DFT results

Formula & Space group & Method & Heat of formation [eV/atom] \\
\hline
trigonal TlGaSSe & P3m1, No. 156 & PBE+D3(BJ) & -0.34 \\